Simulation summary

When rhombohedral NaTlO2 in R-3m (biaxial ε∥ = -3%, (0001) plane) is calculated with PBEsol, the strain energy Es is 17.35 meV atom⁻¹ and the direction-averaged in-plane stress σip (positive for tension) is -6.925 GPa.
When tetragonal GeSi3 in P-4m2 (ε_biax = +3.6% in the (110) plane, all other strains zero) is calculated with Tersoff (force field), the strain energy Es is 32.19 meV atom⁻¹ and the direction-averaged in-plane stress σip (positive for tension) is 6.434 GPa.
We ran LAK on AlB2N2P in P3m1 (-3% biaxial strain in the (0001) plane) and found that its strain energy Es is 28.75 meV atom⁻¹ and its direction-averaged in-plane stress σip (positive for tension) is -16.35 GPa.
When trigonal HfSiC2 in P3m1 (ε_biax = +1.6% in the (0001) plane, all other strains zero) is calculated with PBEsol, the strain energy Es is 7.313 meV atom⁻¹ and the direction-averaged in-plane stress σip (positive for tension) is 5.795 GPa.
When trigonal MgGeN2 in P3m1 (ε_biax = +1.6% in the (0001) plane, all other strains zero) is calculated with PET-MAD-S 1.6 (machine-learned potential), the strain energy Es is 6.485 meV atom⁻¹ and the direction-averaged in-plane stress σip (positive for tension) is 5.235 GPa.
We ran LDA on tetragonal SnSi5 in I-4m2 (ε_biax = +3% in the (001) plane, all other strains zero) and found that its strain energy Es is 22.01 meV atom⁻¹ and its direction-averaged in-plane stress σip (positive for tension) is 5.082 GPa.
We ran r2SCAN on trigonal Mg3Sb2 in P-3m1 (-2% [11-20] uniaxial strain) and found that its strain energy Es is 1.822 meV atom⁻¹ and its uniaxial stress (tension positive) is -1.135 GPa.
When sphalerite-type CdTe (ε_biax = +2.25% in the (111) plane, all other strains zero) is calculated with Stillinger-Weber (force field), the strain energy Es is 7.138 meV atom⁻¹ and the direction-averaged in-plane stress σip (positive for tension) is 1.420 GPa.
When Ge-I (biaxial ε∥ = -0.75%, (001) plane) is calculated with Tersoff (force field), the strain energy Es is 1.244 meV atom⁻¹ and the direction-averaged in-plane stress σip (positive for tension) is -1.185 GPa.
We ran LDA on 2H-ZnS (biaxial ε∥ = -0.75%, (0001) plane) and found that its strain energy Es is 1.121 meV atom⁻¹ and its direction-averaged in-plane stress σip (positive for tension) is -1.299 GPa.
When InAlO3 in R3m (+2.4% biaxial strain in the (0001) plane) is calculated with MACE-MPA-0 (machine-learned potential), the strain energy Es is 12.21 meV atom⁻¹ and the direction-averaged in-plane stress σip (positive for tension) is 6.936 GPa.
We ran PBEsol on delafossite AgInO2 in R-3m (biaxial ε∥ = +3.6%, (0001) plane) and found that its strain energy Es is 20.46 meV atom⁻¹ and its direction-averaged in-plane stress σip (positive for tension) is 6.089 GPa.
When AlB3N4 in P-4m2 (-1.5% biaxial strain in the (100) plane) is calculated with MACE-MPA-0 (machine-learned potential), the strain energy Es is 7.192 meV atom⁻¹ and the direction-averaged in-plane stress σip (positive for tension) is -11.24 GPa.
We ran r2SCAN on tetragonal Al3BN2P2 in P-4m2 (+0.8% [001] uniaxial strain) and found that its strain energy Es is 0.358 meV atom⁻¹ and its uniaxial stress (tension positive) is 1.268 GPa.
When moissanite-6H (SiC) (-1.5% [0001] uniaxial strain) is calculated with PET-OMat-S (machine-learned potential), the strain energy Es is 3.954 meV atom⁻¹ and the uniaxial stress (tension positive) is -8.090 GPa.
We ran MEAM (force field) on B2 PdCu (-1% [110] uniaxial strain) and found that its strain energy Es is 0.223 meV atom⁻¹ and its uniaxial stress (tension positive) is -0.527 GPa.
We ran MACE-MPA-0 (machine-learned potential) on D022 TiAl3 (-1% [110] uniaxial strain) and found that its strain energy Es is 1.443 meV atom⁻¹ and its uniaxial stress (tension positive) is -3.015 GPa.
When trigonal ScInN2 in P3m1 (biaxial ε∥ = -1%, (0001) plane) is calculated with LDA, the strain energy Es is 1.959 meV atom⁻¹ and the direction-averaged in-plane stress σip (positive for tension) is -2.186 GPa.
We ran PET-OMat-S (machine-learned potential) on rhombohedral TiSiC2 in R3m ([1-100] axis strained by +2%, remaining dimensions unchanged) and found that its strain energy Es is 4.385 meV atom⁻¹ and its uniaxial stress (tension positive) is 5.952 GPa.
We ran PBE+D3(BJ) on zinc-blende BP in F-43m (+0.75% uniaxial strain along [111]) and found that its strain energy Es is 0.805 meV atom⁻¹ and its uniaxial stress (tension positive) is 3.116 GPa.
When graphite (C) in P6_3/mmc (biaxial ε∥ = -1.2%, (0001) plane) is calculated with PBE+D2, the strain energy Es is 9.923 meV atom⁻¹ and the direction-averaged in-plane stress σip (positive for tension) is -16.25 GPa.
When tetragonal Zn2SSe in P-4m2 (biaxial ε∥ = -1%, (001) plane) is calculated with PBE, the strain energy Es is 1.396 meV atom⁻¹ and the direction-averaged in-plane stress σip (positive for tension) is -0.900 GPa.
We ran PET-OMat-S (machine-learned potential) on c-BN (ε_biax = +3% in the (110) plane, all other strains zero) and found that its strain energy Es is 31.05 meV atom⁻¹ and its direction-averaged in-plane stress σip (positive for tension) is 26.26 GPa.
We ran GFN1-xTB (tight binding) on zincblende GaAs in F-43m (ε_biax = +3% in the (111) plane, all other strains zero) and found that its strain energy Es is 16.95 meV atom⁻¹ and its direction-averaged in-plane stress σip (positive for tension) is 3.491 GPa.